First-principles data

When Hf₃Si₃N₈ (Imm2, no. 44) is calculated with r²SCAN (remark: doubtful: it includes the strain energy of another functional's geometry), the energy of formation is -1.22 eV/atom.
We ran r2SCAN+rVV10 on ordered Hf₀.₄Zr₀.₄Ti₀.₂O₂ (R3̄m, no. 166) (remark: doubtful: it includes the strain energy of another functional's geometry) and found that its energy of formation is -3.63 eV/atom.